Relaxed structures from a DFT study of Ni(EtCp)2 adsorbed on Al-terminated Ni2Al3(10-11)

They can include metastable forms and reference structures, such as a clean host or a free molecule. Learned potentials proposed many of the starting structures, and made any amorphous part.

A slab (Al96C14H18Ni49), relaxed in rev-vdW-DF2 with the first 80 atoms held:
177
Lattice="14.4624 0 0 -5.5086 13.3723 0 0 0 27.5" pbc="T T F"
Al 3.022 0.398 6
Al 11.372 2.069 6
Al 5.26 3.741 6
Al -0.852 5.412 6
Al 7.498 7.084 6
Al 1.386 8.755 6
Al 9.737 10.427 6
Al 3.625 12.099 6
Al 5.679 1.039 6.107
Al 8.526 1.554 6.054
Al -0.432 2.711 6.107
Al 2.414 3.226 6.054
Al 7.918 4.382 6.107
Al 10.764 4.897 6.054
Al 1.806 6.054 6.107
Al 4.652 6.569 6.054
Al 10.156 7.725 6.107
Al -1.46 8.24 6.054
Al 4.044 9.397 6.107
Al 6.891 9.912 6.054
Al -2.068 11.068 6.107
Al 0.779 11.583 6.054
Al 6.283 12.74 6.107
Al -5.333 13.255 6.054
Ni 1.365 1.507 7.418
Ni 9.716 3.178 7.418
Ni 3.604 4.85 7.418
Ni -2.508 6.521 7.418
Ni 5.842 8.193 7.418
Ni -0.27 9.864 7.418
Ni 8.081 11.536 7.418
Ni 1.969 13.207 7.418
Ni 10.133 0.478 7.528
Ni 4.022 2.149 7.528
Ni 12.372 3.821 7.528
Ni 6.26 5.492 7.528
Ni 0.148 7.164 7.528
Ni 8.498 8.835 7.528
Ni 2.386 10.507 7.528
Ni -3.725 12.178 7.528
Al 5.819 0.945 8.839
Al -0.292 2.617 8.839
Al 8.058 4.288 8.839
Al 1.946 5.96 8.839
Al 10.296 7.631 8.839
Al 4.184 9.303 8.839
Al -1.928 10.974 8.839
Al 6.423 12.646 8.839
Al 2.973 0.43 8.892
Al 8.477 1.587 8.946
Al 11.324 2.102 8.892
Al 2.365 3.258 8.946
Al 5.212 3.773 8.892
Al 10.716 4.929 8.946
Al -0.9 5.445 8.892
Al 4.604 6.601 8.946
Al 7.45 7.116 8.892
Al -1.508 8.273 8.946
Al 1.338 8.788 8.892
Al 6.843 9.944 8.946
Al 9.689 10.459 8.892
Al 0.73 11.616 8.946
Al 3.577 12.131 8.892
Al -5.381 13.287 8.946
Ni 10.275 0.383 10.257
Ni 4.163 2.054 10.257
Ni 12.514 3.726 10.257
Ni 6.402 5.397 10.257
Ni 0.29 7.069 10.257
Ni 8.64 8.74 10.257
Ni 2.529 10.412 10.257
Ni -3.583 12.083 10.257
Ni 12.932 1.025 10.366
Ni 6.82 2.696 10.366
Ni 0.708 4.368 10.366
Ni 9.058 6.04 10.366
Ni 2.946 7.711 10.366
Ni -3.166 9.383 10.366
Ni 5.185 11.054 10.366
Ni -0.927 12.726 10.366
Al 8.597 1.495 11.638
Al -1.381 8.197 11.641
Al 0.865 11.527 11.646
Al -5.252 13.219 11.643
Al 2.925 0.445 11.747
Al 5.773 0.975 11.742
Al 2.512 3.154 11.713
Al 8.035 4.302 11.703
Al 10.846 4.84 11.662
Al -0.945 5.492 11.737
Al 1.923 5.97 11.716
Al 4.725 6.508 11.652
Al 10.259 7.657 11.723
Al 4.158 9.319 11.724
Al 6.977 9.861 11.652
Al -1.947 10.987 11.708
Al 6.4 12.674 11.732
Al 11.268 2.12 11.761
Al -0.356 2.655 11.776
Al 5.175 3.81 11.768
Al 7.408 7.139 11.778
Al 1.302 8.809 11.786
Al 9.657 10.492 11.782
Al 3.547 12.152 11.779
Ni 13.127 0.914 13.24
Ni 1.312 1.587 13.236
Ni 6.995 2.568 13.194
Ni 0.851 4.248 13.187
Ni 9.219 5.922 13.213
Ni 3.126 7.59 13.216
Ni -2.984 9.266 13.216
Ni 5.366 10.942 13.206
Ni -0.74 12.605 13.185
Ni 9.613 3.247 13.26
Ni 3.492 4.881 13.299
Ni -2.61 6.581 13.252
Ni 5.753 8.238 13.291
Ni -0.36 9.922 13.287
Ni 8.008 11.599 13.289
Ni 1.905 13.253 13.277
Al 3.113 0.528 14.415
Al 8.829 1.375 14.414
Al 11.427 2.131 14.446
Al 7.767 4.438 14.443
Al -0.9 5.326 14.397
Al 4.942 6.323 14.419
Al -1.166 8.018 14.407
Al 7.142 9.746 14.439
Al -2.176 11.18 14.444
Al 1.036 11.41 14.438
Al -4.969 13.072 14.388
Al 5.698 1.023 14.542
Al 5.17 3.603 14.453
Al 10.977 4.746 14.473
Al 1.689 6.103 14.451
Al 7.519 7.09 14.495
Al 10.104 7.76 14.49
Al 1.406 8.749 14.498
Al 3.985 9.438 14.487
Al 9.745 10.4 14.499
Al 3.653 12.083 14.494
Al 6.22 12.814 14.49
Al -0.362 2.646 14.703
Al 2.453 3.209 14.747
C 0.279 2.643 16.673
C 1.775 3.061 16.695
H 0.108 1.602 16.999
H 2.43 2.275 17.11
H -0.379 6.681 17.089
C -0.383 3.658 17.539
C 1.783 4.313 17.509
H 2.684 4.918 17.642
H -1.468 3.69 17.678
C 0.451 4.82 17.718
H 1.907 7.262 17.908
C -0.004 6.219 18.027
H 1.708 0.324 18.205
C 1.075 7.122 18.617
H -0.875 6.164 18.702
H -4.529 12.149 18.697
H 0.669 8.117 18.848
C -4.162 13.117 19.069
H 13.82 0.598 19.169
Ni 0.817 3.599 19.163
H 1.486 6.691 19.543
H -3.299 12.917 19.721
C 0.245 0.494 19.819
H 2.881 1.891 20.155
C 0.645 1.852 20.321
C 1.958 2.387 20.445
H 8.865 13.253 20.676
H 13.116 2.773 20.832
C -0.262 2.869 20.799
C 1.864 3.711 21.004
H 2.703 4.369 21.217
C 0.493 3.99 21.256
H 0.088 4.906 21.678

A slab (Al96C14H18Ni49), relaxed in rev-vdW-DF2 with the first 80 atoms held:
177
Lattice="14.4624 0 0 -5.5086 13.3723 0 0 0 27.5" pbc="T T F"
Al 3.022 0.398 6
Al 11.372 2.069 6
Al 5.26 3.741 6
Al -0.852 5.412 6
Al 7.498 7.084 6
Al 1.386 8.755 6
Al 9.737 10.427 6
Al 3.625 12.099 6
Al 5.679 1.039 6.107
Al 8.526 1.554 6.054
Al -0.432 2.711 6.107
Al 2.414 3.226 6.054
Al 7.918 4.382 6.107
Al 10.764 4.897 6.054
Al 1.806 6.054 6.107
Al 4.652 6.569 6.054
Al 10.156 7.725 6.107
Al -1.46 8.24 6.054
Al 4.044 9.397 6.107
Al 6.891 9.912 6.054
Al -2.068 11.068 6.107
Al 0.779 11.583 6.054
Al 6.283 12.74 6.107
Al -5.333 13.255 6.054
Ni 1.365 1.507 7.418
Ni 9.716 3.178 7.418
Ni 3.604 4.85 7.418
Ni -2.508 6.521 7.418
Ni 5.842 8.193 7.418
Ni -0.27 9.864 7.418
Ni 8.081 11.536 7.418
Ni 1.969 13.207 7.418
Ni 10.133 0.478 7.528
Ni 4.022 2.149 7.528
Ni 12.372 3.821 7.528
Ni 6.26 5.492 7.528
Ni 0.148 7.164 7.528
Ni 8.498 8.835 7.528
Ni 2.386 10.507 7.528
Ni -3.725 12.178 7.528
Al 5.819 0.945 8.839
Al -0.292 2.617 8.839
Al 8.058 4.288 8.839
Al 1.946 5.96 8.839
Al 10.296 7.631 8.839
Al 4.184 9.303 8.839
Al -1.928 10.974 8.839
Al 6.423 12.646 8.839
Al 2.973 0.43 8.892
Al 8.477 1.587 8.946
Al 11.324 2.102 8.892
Al 2.365 3.258 8.946
Al 5.212 3.773 8.892
Al 10.716 4.929 8.946
Al -0.9 5.445 8.892
Al 4.604 6.601 8.946
Al 7.45 7.116 8.892
Al -1.508 8.273 8.946
Al 1.338 8.788 8.892
Al 6.843 9.944 8.946
Al 9.689 10.459 8.892
Al 0.73 11.616 8.946
Al 3.577 12.131 8.892
Al -5.381 13.287 8.946
Ni 10.275 0.383 10.257
Ni 4.163 2.054 10.257
Ni 12.514 3.726 10.257
Ni 6.402 5.397 10.257
Ni 0.29 7.069 10.257
Ni 8.64 8.74 10.257
Ni 2.529 10.412 10.257
Ni -3.583 12.083 10.257
Ni 12.932 1.025 10.366
Ni 6.82 2.696 10.366
Ni 0.708 4.368 10.366
Ni 9.058 6.04 10.366
Ni 2.946 7.711 10.366
Ni -3.166 9.383 10.366
Ni 5.185 11.054 10.366
Ni -0.927 12.726 10.366
Al 8.607 1.511 11.637
Al 2.495 3.18 11.648
Al 10.85 4.838 11.646
Al -1.389 8.184 11.643
Al 6.954 9.849 11.644
Al 5.798 0.961 11.703
Al -0.319 2.636 11.726
Al 8.01 4.32 11.744
Al 1.934 5.973 11.707
Al 4.756 6.506 11.715
Al 10.279 7.643 11.707
Al 1.278 8.81 11.74
Al -1.967 10.999 11.723
Al 0.862 11.529 11.661
Al 6.389 12.655 11.731
Al -5.253 13.194 11.652
Al 2.937 0.459 11.78
Al 11.293 2.12 11.778
Al 5.16 3.794 11.759
Al -0.932 5.471 11.787
Al 7.418 7.155 11.75
Al 4.126 9.347 11.776
Al 9.645 10.475 11.782
Al 3.539 12.175 11.762
Ni 13.105 0.899 13.205
Ni 7.006 2.582 13.195
Ni 0.89 4.247 13.22
Ni 9.238 5.912 13.184
Ni 3.108 7.626 13.19
Ni 5.745 8.206 13.243
Ni -2.99 9.257 13.219
Ni 5.362 10.914 13.243
Ni -0.759 12.621 13.213
Ni 1.291 1.569 13.289
Ni 9.65 3.217 13.275
Ni 3.531 4.944 13.296
Ni -2.597 6.583 13.288
Ni -0.366 9.934 13.252
Ni 7.993 11.577 13.29
Ni 1.866 13.276 13.26
Al 5.564 1.161 14.441
Al 8.81 1.339 14.414
Al 2.766 3.041 14.404
Al 5.361 3.888 14.434
Al 11.013 4.728 14.44
Al 1.698 6.154 14.43
Al 7.402 6.936 14.418
Al 10.002 7.783 14.44
Al -1.139 8.047 14.411
Al 1.442 8.837 14.409
Al 7.2 9.639 14.39
Al 3.588 12.021 14.447
Al -5.088 13.086 14.44
Al 3.021 0.37 14.5
Al 11.401 2.053 14.493
Al -0.487 2.744 14.491
Al 7.95 4.364 14.549
Al -0.847 5.386 14.502
Al 9.764 10.431 14.499
Al -2.12 11.101 14.49
Al 0.998 11.446 14.471
Al 6.188 12.772 14.489
Al 4.129 9.353 14.697
Al 4.672 6.541 14.765
C 4.545 7.211 16.729
C 4.294 8.742 16.669
H 2.836 4.751 16.806
H 5.534 6.956 17.145
H 5.138 9.34 17.057
C 3.029 8.922 17.44
H 5.244 4.537 17.497
C 3.404 6.674 17.539
H 2.516 9.886 17.503
C 2.361 7.662 17.614
C 3.182 5.204 17.763
H 1.299 7.486 17.796
C 4.424 4.444 18.228
H 4.208 3.372 18.349
H 6.856 8.459 18.382
H 2.356 5.066 18.48
H 7.946 9.778 18.873
Ni 3.482 7.957 19.146
H 4.786 4.839 19.189
C 7.191 9.066 19.238
H 5.605 10.541 19.185
C 6.02 9.799 19.891
H 7.688 8.39 19.95
H 5.807 6.846 20.365
C 4.911 8.903 20.364
C 4.953 7.491 20.559
C 3.585 9.33 20.735
H 3.224 10.357 20.689
H 6.396 10.388 20.748
C 3.673 7.059 21.059
C 2.843 8.203 21.197
H 3.402 6.035 21.308
H 1.814 8.213 21.547

A slab (Al96C14H18Ni49), relaxed in rev-vdW-DF2 with the first 80 atoms held:
177
Lattice="14.4624 0 0 -5.5086 13.3723 0 0 0 27.5" pbc="T T F"
Al 3.022 0.398 6
Al 11.372 2.069 6
Al 5.26 3.741 6
Al -0.852 5.412 6
Al 7.498 7.084 6
Al 1.386 8.755 6
Al 9.737 10.427 6
Al 3.625 12.099 6
Al 5.679 1.039 6.107
Al 8.526 1.554 6.054
Al -0.432 2.711 6.107
Al 2.414 3.226 6.054
Al 7.918 4.382 6.107
Al 10.764 4.897 6.054
Al 1.806 6.054 6.107
Al 4.652 6.569 6.054
Al 10.156 7.725 6.107
Al -1.46 8.24 6.054
Al 4.044 9.397 6.107
Al 6.891 9.912 6.054
Al -2.068 11.068 6.107
Al 0.779 11.583 6.054
Al 6.283 12.74 6.107
Al -5.333 13.255 6.054
Ni 1.365 1.507 7.418
Ni 9.716 3.178 7.418
Ni 3.604 4.85 7.418
Ni -2.508 6.521 7.418
Ni 5.842 8.193 7.418
Ni -0.27 9.864 7.418
Ni 8.081 11.536 7.418
Ni 1.969 13.207 7.418
Ni 10.133 0.478 7.528
Ni 4.022 2.149 7.528
Ni 12.372 3.821 7.528
Ni 6.26 5.492 7.528
Ni 0.148 7.164 7.528
Ni 8.498 8.835 7.528
Ni 2.386 10.507 7.528
Ni -3.725 12.178 7.528
Al 5.819 0.945 8.839
Al -0.292 2.617 8.839
Al 8.058 4.288 8.839
Al 1.946 5.96 8.839
Al 10.296 7.631 8.839
Al 4.184 9.303 8.839
Al -1.928 10.974 8.839
Al 6.423 12.646 8.839
Al 2.973 0.43 8.892
Al 8.477 1.587 8.946
Al 11.324 2.102 8.892
Al 2.365 3.258 8.946
Al 5.212 3.773 8.892
Al 10.716 4.929 8.946
Al -0.9 5.445 8.892
Al 4.604 6.601 8.946
Al 7.45 7.116 8.892
Al -1.508 8.273 8.946
Al 1.338 8.788 8.892
Al 6.843 9.944 8.946
Al 9.689 10.459 8.892
Al 0.73 11.616 8.946
Al 3.577 12.131 8.892
Al -5.381 13.287 8.946
Ni 10.275 0.383 10.257
Ni 4.163 2.054 10.257
Ni 12.514 3.726 10.257
Ni 6.402 5.397 10.257
Ni 0.29 7.069 10.257
Ni 8.64 8.74 10.257
Ni 2.529 10.412 10.257
Ni -3.583 12.083 10.257
Ni 12.932 1.025 10.366
Ni 6.82 2.696 10.366
Ni 0.708 4.368 10.366
Ni 9.058 6.04 10.366
Ni 2.946 7.711 10.366
Ni -3.166 9.383 10.366
Ni 5.185 11.054 10.366
Ni -0.927 12.726 10.366
Al 2.496 3.182 11.637
Al 10.845 4.853 11.647
Al 4.738 6.511 11.647
Al 6.961 9.855 11.643
Al 0.843 11.521 11.643
Al 5.786 0.955 11.731
Al 8.606 1.493 11.652
Al -0.313 2.632 11.702
Al 8.032 4.308 11.726
Al 1.899 5.992 11.744
Al 10.283 7.646 11.709
Al -1.356 8.176 11.714
Al 1.306 8.826 11.749
Al 4.167 9.315 11.707
Al 9.628 10.482 11.739
Al 6.383 12.671 11.724
Al -5.25 13.201 11.661
Al 2.935 0.474 11.762
Al 11.288 2.131 11.78
Al 5.181 3.792 11.778
Al -0.95 5.465 11.762
Al 7.418 7.142 11.788
Al -1.985 11.018 11.775
Al 3.534 12.147 11.782
Ni 13.101 0.92 13.214
Ni 6.993 2.571 13.204
Ni 0.894 4.254 13.193
Ni 9.242 5.918 13.222
Ni 3.126 7.583 13.185
Ni -3.003 9.298 13.189
Ni -0.366 9.878 13.241
Ni 5.361 10.928 13.219
Ni -0.749 12.587 13.241
Ni 1.262 1.576 13.259
Ni 9.641 3.241 13.289
Ni 3.539 4.889 13.275
Ni -2.58 6.616 13.295
Ni 5.753 8.255 13.288
Ni 7.985 11.606 13.252
Ni 1.882 13.25 13.289
Al 2.986 0.322 14.447
Al 8.769 1.386 14.441
Al -0.55 2.835 14.438
Al 2.697 3.011 14.413
Al 11.121 4.71 14.399
Al -0.749 5.561 14.441
Al 4.904 6.399 14.44
Al 10.053 7.824 14.434
Al 1.29 8.609 14.417
Al 3.89 9.456 14.441
Al 7.212 9.72 14.412
Al 9.793 10.507 14.407
Al 1.09 11.311 14.388
Al 5.586 1.071 14.49
Al 11.37 2.039 14.498
Al 5.289 3.724 14.493
Al 7.862 4.416 14.491
Al 1.838 6.034 14.548
Al 7.505 7.06 14.502
Al 3.653 12.104 14.498
Al 6.233 12.771 14.491
Al -5.112 13.117 14.469
Al -1.98 11.027 14.69
Al -1.438 8.215 14.766
C -1.576 8.884 16.728
C -1.813 10.417 16.662
H 11.642 6.355 16.797
H -0.968 11.012 17.05
H -0.597 8.614 17.162
C -3.081 10.608 17.424
C -2.731 8.357 17.524
H -3.587 11.576 17.482
C -3.765 9.354 17.592
H 9.371 6.739 17.782
C 11.548 6.883 17.77
H 9.633 9.199 17.772
H 0.764 10.059 18.338
H -2.061 6.514 18.367
C 10.228 6.49 18.429
H 10.194 5.407 18.62
H 1.876 11.362 18.819
Ni -2.645 9.645 19.129
H -0.452 12.167 19.127
C 1.109 10.666 19.189
H 10.091 7.013 19.387
C -0.048 11.425 19.838
H 1.594 9.987 19.907
H -0.332 8.471 20.302
C -1.171 10.553 20.324
C -1.162 9.141 20.516
C -2.481 11.014 20.715
H -2.816 12.048 20.675
H 0.339 12.016 20.689
C -2.443 8.741 21.038
C -3.243 9.905 21.191
H -2.732 7.724 21.293
H 10.198 9.941 21.56

A slab (Al96C14H18Ni49), relaxed in rev-vdW-DF2 with the first 80 atoms held:
177
Lattice="14.4624 0 0 -5.5086 13.3723 0 0 0 27.5" pbc="T T F"
Al 3.022 0.398 6
Al 11.372 2.069 6
Al 5.26 3.741 6
Al -0.852 5.412 6
Al 7.498 7.084 6
Al 1.386 8.755 6
Al 9.737 10.427 6
Al 3.625 12.099 6
Al 5.679 1.039 6.107
Al 8.526 1.554 6.054
Al -0.432 2.711 6.107
Al 2.414 3.226 6.054
Al 7.918 4.382 6.107
Al 10.764 4.897 6.054
Al 1.806 6.054 6.107
Al 4.652 6.569 6.054
Al 10.156 7.725 6.107
Al -1.46 8.24 6.054
Al 4.044 9.397 6.107
Al 6.891 9.912 6.054
Al -2.068 11.068 6.107
Al 0.779 11.583 6.054
Al 6.283 12.74 6.107
Al -5.333 13.255 6.054
Ni 1.365 1.507 7.418
Ni 9.716 3.178 7.418
Ni 3.604 4.85 7.418
Ni -2.508 6.521 7.418
Ni 5.842 8.193 7.418
Ni -0.27 9.864 7.418
Ni 8.081 11.536 7.418
Ni 1.969 13.207 7.418
Ni 10.133 0.478 7.528
Ni 4.022 2.149 7.528
Ni 12.372 3.821 7.528
Ni 6.26 5.492 7.528
Ni 0.148 7.164 7.528
Ni 8.498 8.835 7.528
Ni 2.386 10.507 7.528
Ni -3.725 12.178 7.528
Al 5.819 0.945 8.839
Al -0.292 2.617 8.839
Al 8.058 4.288 8.839
Al 1.946 5.96 8.839
Al 10.296 7.631 8.839
Al 4.184 9.303 8.839
Al -1.928 10.974 8.839
Al 6.423 12.646 8.839
Al 2.973 0.43 8.892
Al 8.477 1.587 8.946
Al 11.324 2.102 8.892
Al 2.365 3.258 8.946
Al 5.212 3.773 8.892
Al 10.716 4.929 8.946
Al -0.9 5.445 8.892
Al 4.604 6.601 8.946
Al 7.45 7.116 8.892
Al -1.508 8.273 8.946
Al 1.338 8.788 8.892
Al 6.843 9.944 8.946
Al 9.689 10.459 8.892
Al 0.73 11.616 8.946
Al 3.577 12.131 8.892
Al -5.381 13.287 8.946
Ni 10.275 0.383 10.257
Ni 4.163 2.054 10.257
Ni 12.514 3.726 10.257
Ni 6.402 5.397 10.257
Ni 0.29 7.069 10.257
Ni 8.64 8.74 10.257
Ni 2.529 10.412 10.257
Ni -3.583 12.083 10.257
Ni 12.932 1.025 10.366
Ni 6.82 2.696 10.366
Ni 0.708 4.368 10.366
Ni 9.058 6.04 10.366
Ni 2.946 7.711 10.366
Ni -3.166 9.383 10.366
Ni 5.185 11.054 10.366
Ni -0.927 12.726 10.366
Al 10.842 4.853 11.642
Al -1.373 8.184 11.646
Al 6.975 9.873 11.648
Al 0.852 11.525 11.639
Al 5.797 0.96 11.705
Al 8.607 1.5 11.661
Al 11.282 2.146 11.748
Al -0.318 2.628 11.721
Al 2.485 3.165 11.654
Al 8.022 4.313 11.719
Al 1.92 5.974 11.724
Al 4.738 6.518 11.651
Al 10.274 7.647 11.711
Al 4.16 9.329 11.731
Al 9.639 10.478 11.741
Al -1.973 11.004 11.739
Al -5.234 13.183 11.716
Al 2.935 0.468 11.765
Al 5.171 3.796 11.781
Al -0.938 5.466 11.782
Al 7.418 7.148 11.785
Al 1.31 8.808 11.778
Al 3.521 12.152 11.76
Al 6.369 12.68 11.765
Ni 13.078 0.908 13.182
Ni 6.984 2.579 13.219
Ni 0.884 4.246 13.219
Ni 9.235 5.932 13.211
Ni 3.13 7.595 13.207
Ni -2.977 9.263 13.186
Ni 5.37 10.944 13.223
Ni 8.03 11.617 13.239
Ni -0.754 12.599 13.191
Ni 1.245 1.528 13.312
Ni 9.612 3.245 13.251
Ni 3.514 4.892 13.293
Ni -2.6 6.582 13.287
Ni 5.771 8.262 13.294
Ni -0.329 9.909 13.273
Ni 1.866 13.278 13.263
Al 2.918 0.246 14.444
Al 5.524 1.092 14.445
Al 11.337 2.011 14.419
Al 2.701 2.973 14.418
Al 11.039 4.693 14.415
Al 4.917 6.398 14.434
Al -1.2 8.068 14.439
Al 7.227 9.76 14.419
Al 9.828 10.569 14.404
Al 1.07 11.41 14.42
Al 3.667 12.144 14.446
Al 8.759 1.397 14.466
Al -0.546 2.757 14.462
Al 5.276 3.739 14.498
Al 7.854 4.433 14.479
Al -0.838 5.406 14.493
Al 1.743 6.097 14.483
Al 7.516 7.084 14.505
Al 10.052 7.842 14.452
Al 1.418 8.742 14.493
Al 3.985 9.465 14.491
Al -2.042 11.046 14.532
Al 6.335 12.685 14.652
Al -5.319 13.226 14.799
C 6.956 12.661 16.615
C 8.427 13.128 16.764
H 6.119 10.59 17.096
H -3.347 12.481 17.114
H 6.246 13.332 17.126
H 14.04 0.762 17.202
C 6.972 11.275 17.18
C 8.322 10.834 17.435
H 8.675 9.807 17.53
C 9.083 12.05 17.566
H -3.31 10.079 17.794
C -3.942 12.155 17.993
H 4.399 12.069 18.084
C -3.337 10.873 18.558
H -3.85 12.978 18.723
H 3.09 13.103 18.705
H -2.304 11.043 18.897
Ni 7.644 11.67 19.021
C 3.948 12.482 18.999
H 10.798 0.8 19.201
H -3.921 10.499 19.412
H 3.559 11.638 19.589
C 4.963 13.302 19.798
C 6.179 12.545 20.251
H 13.234 0.786 20.4
H 5.466 10.411 20.438
C 6.27 11.134 20.55
C 7.457 13.111 20.523
H 9.966 0.352 20.686
C 7.581 10.848 21.022
C 8.33 12.06 20.969
H 9.375 12.178 21.248
H 7.955 9.874 21.323
